Computed values

PBEsol run on perovskite BaTiO3 with 4 Na for Ba and 4 Nb for Ti in 8 formula units, one quasi-random cell, stress-free, space group Cc, pseudocubic axes a ≤ b ≤ c (remark: the same calculation in PBEsol on the r2SCAN+rVV10 structure missed its lab check) finished: optical permittivity along a = 5.85, optical permittivity along b = 5.64, optical permittivity along c = 5.64
LAK ΔSCF on r2SCAN geometries run on a-GaZnO (Ga:Zn = 5:1), Ga atom (neighbours O at 1.87, 1.95, 2.00 and 2.02 Å; H at 1.69 Å; nearest metal Ga at 2.99 Å; 1.69 Å from the defect) at an O vacancy holding two H (charge 0; as two H on metals; the missing O was bonded to 2 Ga and 1 Zn; nearest metals Ga at 1.7 Å, Ga at 1.9 Å, Zn at 2.0 Å, Ga at 3.0 Å and Ga at 3.2 Å) (remark: not checked against measurements; a learned potential made the glass) finished: core-level Ga 2p binding-energy shift (relative to its element's mean in the defect-free film) = -0.36 eV
RPBE on PBEsol geometries run on Ta (tantalum) in Im-3m, #229, Ga substituting for Ta at a ⟨100⟩ edge dislocation, ⟨100⟩(011) slip system, dislocation line along ⟨011⟩, one defect every 9.3 Å along the dislocation (remark: the same calculation in r2SCAN missed its lab check) finished: binding energy to the dislocation (positive if they attract) = 1.41 eV
HISS run on O vacancy with added H and OH near the interface of SiO2 on Si(001) (model 3), a-SiO₂ side of interface 1, d = 1.8 Å (remark: one site in one model; shallow levels aren't counted; a lower structure may be missing; its depth differs with its charge) finished: stable charge across the gap of Si = 0.00 e
r2SCAN run on GaN (gallium nitride), calcium-fluorine pair (Ca_Ga–F_N), defect charge of -1 finished: Bader charge of N (one atom 3.5 Å from the defect's centre) = -1.61 e, Bader charge of Ga (one atom 3.5 Å from the defect's centre) = 1.63 e, Bader charge of N (one atom 3.7 Å from the defect's centre) = -1.62 e, Bader charge of Ga (one atom 3.7 Å from the defect's centre) = 1.60 e, Bader charge of Ga (one atom 4.2 Å from the defect's centre) = 1.61 e
r2SCAN run on Si (silicon), nitrogen-sulfur pair (N_Si–S_Si), charge-state-specific ground-state geometry finished: relaxation volume (charge +1, Fermi level at the valence band top) = -20.7 Å³, relaxation volume (charge +1, Fermi level at the conduction band bottom) = -23.5 Å³, slope of the formation energy with tensile biaxial strain in the (001) plane (charge +1, Fermi level at the valence band top) = 158 meV/%, slope of the formation energy with tensile strain under uniaxial stress along [110] (charge +1, Fermi level at the valence band top, minimum over orientations) = -15 meV/%, slope of the formation energy with tensile strain under uniaxial stress along [110] (charge +1, Fermi level at the valence band top, maximum over orientations) = 163 meV/%
optB88-vdW//rev-vdW-DF2 run on the reaction TaCl5* + Si* → TaCl4* + SiCl* on Si-terminated TaSi2(10-12) precovered with 11.8 Si per nm², 1.53 nm² cell (remark: the same calculation in rev-vdW-DF2 missed its lab check on clean surfaces' barriers; the surface itself rearranges; the clean surface was searched harder than the layer) finished: energy of the transition state less that on the clean surface, both relative to the gas = 0.10 eV
ωB97X-D3(BJ) run on gaseous Co(CO)2(NO)(SMe2)⁺, doublet, cation of: dicarbonyl(dimethyl sulfide)(nitrosyl)cobalt finished: largest C-Co-N angle = 113 degrees, smallest C-Co-S angle = 102 degrees, largest C-Co-S angle = 104 degrees, N-Co-S angle = 132 degrees
r2SCAN run on W2C in P-31m, Cd on W's site (remark: not checked against measurements) finished: solution energy (against bulk Cd and bulk W) = 2.54 eV
r2SCAN run on amorphous multicomponent oxide with In, Ga and Zn cations in a mole ratio of 1:2:1, O atom (bonded to 3 Ga; 3.06 Å from the defect) at interstitial H (charge +1; as a hydroxyl; nearest metals Ga at 2.5 Å, Ga at 2.5 Å, Zn at 2.9 Å, In at 3.0 Å and In at 4.0 Å) (remark: such values missed their lab check; a learned potential made the glass; includes a lasting rearrangement of the glass) finished: quadrupole coupling C_Q of ¹⁷O = 4.18 MHz, field-gradient asymmetry η = 0.78
B3LYP-D4/C-PCM run on the second transition state in the aqueous oxidation of the Ge-Si bond of GeH2F-SiH3 (a cluster model of SiGe) by HO2⁻, 3 further explicit waters, etchant at 1 mol/L, multistep oxidation; at this point: Si-O forms and Ge-O breaks (remark: the vibrations don't confirm a saddle) finished: Ge-Si distance (bond to the leaving group) = 2.393 Å, magnitude of the imaginary frequency = 19 cm-1
PBEsol on HSE06 geometries run on alpha-alumina in R-3c, #167, nitrogen-zinc pair (N_O–Zn_Al), +1 charge state, S = 1/2, symmetry close to C1 (remark: this charge is never the stable one) finished: net spin on all the Al atoms = 0.02 electrons, net spin on all the N atoms = 0.61 electrons, net spin on all the O atoms = 0.32 electrons, net spin on all the Zn atoms = 0.04 electrons
LAK on r2SCAN geometries run on amorphous multicomponent oxide with In, Ga and Zn cations in a mole ratio of 2:3:1, O atom (bonded to 3 Ga; 3.14 Å from the defect) at interstitial H (charge -1; as a hydroxyl; nearest metals In at 2.6 Å, Ga at 2.8 Å, In at 2.9 Å, Ga at 3.0 Å and In at 3.1 Å) (remark: such values missed their lab check; a learned potential made the glass; metals trap two of the electrons, and in HSE06 such forms are almost never as stable as charge +1; includes a lasting rearrangement of the glass) finished: quadrupole coupling C_Q of ¹⁷O = 4.26 MHz
rev-vdW-DF2 run on surface reaction CH₂CH_ads → CH₂_ads + CH_ads at the Al/Ru-terminated (110) surface of RuAl (remark: not checked against measurements) finished: reaction energy (each species adsorbed separately) = -0.18 eV
r2SCAN+rVV10 run on clean (0001) surface of ruthenium, band of the umbrella of CH3 bonded to three Ru (3 modes per cell) at the reacting site after the step AlMe2* → AlMe* + Me* (earlier: AlMe3 monomer dissociates at its bond to Me), supercell cross-section 1.0 nm² (remark: such values missed their lab check in r2SCAN+rVV10; one Me had left the Al atom beforehand, which the equation doesn't show; the product may have lower forms) finished: harmonic wavenumber of the band's lowest mode = 1172 cm-1, harmonic wavenumber of the band's highest mode = 1179 cm-1
r2SCAN molecular dynamics run on α-quartz SiO2(0001) with 9.7 geminal silanols per nm², after 9.7 exchanges per nm² of OH for Cl, one impact of a neutral 25 eV Ar atom, incident along the normal, on a line that passes 1.93 Å from Cl 0.7 Å above the top and 0.54 Å from O 1.4 Å below the top, slab at 0 K, at the moment of the greatest force on the projectile (remark: one trajectory, not a mean) finished: force on the projectile = 23.4 eV/Å, distance from the projectile to the nearest O atom = 1.68 Å, depth of the projectile (below the host's highest atom, negative above it) = 0.00 Å